Calculated properties

| Compound | Space group | System | Theory | Result |
|---|---|---|---|---|
| Mo1 Nb1 Se6 W1 | No. 156 | - | PBEsol+DMFT | largest persistent d-electron local moment in the paramagnet 0.224 Bohr magnetons; maximum instantaneous local moment of a d shell 1.763 Bohr magnetons; ratio of the quasiparticle effective mass to the band mass 1.141 |
| Fe5 Ir1 Si2 | No. 115 | - | PBEsol+DMFT | largest persistent d-electron local moment in the paramagnet 2.394 Bohr magnetons; maximum instantaneous local moment of a d shell 2.645 Bohr magnetons |
| Br4 Mn1 Rb2 | No. 69 | - | PBEsol+DMFT | largest persistent d-electron local moment in the paramagnet 4.853 Bohr magnetons; maximum instantaneous local moment of a d shell 4.868 Bohr magnetons |
| hexagonal Ni3In | - | - | PBEsol+DMFT | largest persistent d-electron local moment in the paramagnet 0.181 Bohr magnetons; maximum instantaneous local moment of a d shell 1.003 Bohr magnetons; ratio of the quasiparticle effective mass to the band mass 1.872 |
| MnGaGe | P4/nmm | -1% biaxial strain in the (001) plane | PBEsol+DMFT | largest persistent d-electron local moment in the paramagnet 1.861 Bohr magnetons; maximum instantaneous local moment of a d shell 2.534 Bohr magnetons |
| B1 Fe2 | No. 140 | under biaxial strain of +2.4% in the (001) plane | PBEsol+DMFT | largest persistent d-electron local moment in the paramagnet 0.996 Bohr magnetons; maximum instantaneous local moment of a d shell 1.989 Bohr magnetons; ratio of the quasiparticle effective mass to the band mass 2.352 |
| In1 Ti7 | No. 65 | external pressure of 3 GPa | PBEsol+DMFT | largest persistent d-electron local moment in the paramagnet 0.348 Bohr magnetons; maximum instantaneous local moment of a d shell 1.696 Bohr magnetons; ratio of the quasiparticle effective mass to the band mass 1.270 |
| Cs1 Fe1 H6 Mg1 Rb1 | No. 156 | - | PBEsol+DMFT | largest persistent d-electron local moment in the paramagnet 0.034 Bohr magnetons; maximum instantaneous local moment of a d shell 1.245 Bohr magnetons |